| formula | symmetry | case | method | remark | result |
|---|---|---|---|---|---|
| Li3Ba2HgSb4 | P-4m2 | - | r²SCAN+rVV10 | - | abs(CQ) for Hg 2.92 MHz; highest zero-field quadrupole resonance frequency of the Hg nuclei 1.46 MHz |
| ZrO2(111) [Fm-3m]/PbSe(100) [Fm-3m] | - | - | r²SCAN+rVV10 with HSE06 band edges | this method missed its lab check | conduction-band offset (ZrO2 minus PbSe) 1.81 eV |
| Ca2CuGe3 | Pmm2, orthorhombic | - | r2SCAN | - | daylight transmittance of a 10 nm film 36 % |
| LaTeF | P63/mmc | - | HSE06 with spin–orbit coupling | - | Seebeck coefficient at zero doping and 600 K with 1/τ(E) ∝ DOS(E) -811 μV K⁻¹ |
| GaAl4Sb5 | Imm2, orthorhombic | Al interstitial (Al_{i}), in the growth that favours it most | r²SCAN+rVV10 with HSE06 band edges | further charges may be stable | defect formation enthalpy with the Fermi energy at midgap 1.66 eV |
| WO2F | C2/c, monoclinic | - | r²SCAN+U and HSE06 | - | optical dielectric constant 7.22; ε0 − ε∞ 16.8; index of refraction 2.69; birefringence δ 1.152; reflectance R (hν < Eg) 0.209; electronic polarizability αe 9.53 Å³ per formula unit |
| YbHgSn | P63mc, hexagonal | - | r2SCAN | - | lowest plasmon energy 10.82 eV; width of the hyperbolic region 0.00 eV |
| Ir2S3 | R-3c, rhombohedral | - | r2SCAN | - | Vzz at the Ir nucleus 3.48 ×10²¹ V/m²; Ir quadrupolar asymmetry parameter ηQ 0.00; abs(CQ) for Ir 68.6 MHz; highest zero-field quadrupole resonance frequency of the Ir nuclei 34.3 MHz |